DFT results

BiTh2N2 [No. 139] by r2SCAN+rVV10 => net magnetization 0.00 μ_B/atom
Sc5Ga3O12 [No. 230] by r2SCAN meta-GGA => electronic dielectric constant 4.29, lowest optical phonon frequency at Γ 48 cm^-1, top of the phonon spectrum at Γ with the LO–TO correction applied 773 cm^-1, mean polar phonon frequency 66 cm^-1
Li2GeTeO6 [No. 146] by r2SCAN meta-GGA => conduction-band density of states effective mass 0.56 mₑ, electron effective mass in the lightest direction 0.50 mₑ, m*_e along the heaviest axis 0.76 mₑ, energy of the next band above the CBM at the same k-point, relative to the CBM 3.20 eV, DOS effective mass m_d* for holes 17.63 mₑ, hole effective mass in the lightest direction 4.37 mₑ
PdBi [No. 198] by r2SCAN meta-GGA => enthalpy of formation -0.13 eV/atom
Li3Ga4 [P-4m2] by linear response in PBEsol => electron-phonon mass enhancement parameter λ 0.32
CdSb8As [No. 166] by r2SCAN+rVV10 => net magnetization 0.00 μ_B/atom
Er2CBi [P63/mmc] by GGA-PBEsol => full-QHA α_V/3 at 300 K (PBEsol) 14.9 10⁻⁶/K, PBEsol share of the thermal expansion from γ > 0 modes offset by γ < 0 modes at 300 K 0.0 %
RbNa2Nb3O9 [No. 8] by r2SCAN+rVV10 => mass density 4.82 g/cm³, cohesive energy 6.02 eV/atom
ZrO(ClO2)2 [No. 5] by r2SCAN meta-GGA => mass density 2.91 g/cm³, ΔE vs. competing phases 338 meV atom⁻¹, cohesive energy 3.91 eV/atom
CaCuSb2 [P4/nmm], wavelength: 633, thickness: 10 by GGA-PBEsol => CIE 1976 colour parameter b* 0.00, chroma 24, flat-surface solar absorptance 36 %, light transmittance τ_v of a layer of thickness 10 nm under daylight illumination 59 %, energy width of the hyperbolic regime 0.00 eV, polarization-dependent reflectance difference (633 nm) 36 points
K2InBrCl2 [No. 71] by optB86b-vdW => net magnetization 0.00 μ_B/atom
Au2ZnP5 [F-43m] by a learned potential, Reuss's bound at 300 K, on a structure that the potential relaxed and DFT didn't => MLIP-predicted bulk modulus (Reuss average) at 300 K 99.5 GPa
Li8Pb5 [No. 139] by GGA-PBEsol => enthalpy of formation -0.31 eV/atom
TcRh4 [R-3m] by r2SCAN meta-GGA => mass density 12.26 g/cm³, ΔE vs. competing phases 74 meV atom⁻¹, cohesive energy 5.65 eV/atom, density of states at the Fermi energy 1.11 per eV per atom
Nb2In7C [No. 166], wavelength: 633, thickness: 10 by GGA-PBEsol => smallest principal plasma frequency ħω_p 3.40 eV, principal plasma energy ratio ħω_p,mid/ħω_p,max 1, power reflection coefficient at 633 nm 79 %, plasmonic quality factor −ε_1/ε_2 at 633 nm 0.95, color coordinate L* 91, CIELAB a* 1
1T-TaSe2 [P-3m1] by r2SCAN meta-GGA => mass density 8.07 g/cm³, ΔE vs. competing phases 30 meV atom⁻¹, cohesive energy 5.25 eV/atom, density of states at the Fermi energy 0.56 per eV per atom [expt.: density = 8.569 g/cm³ (1T)]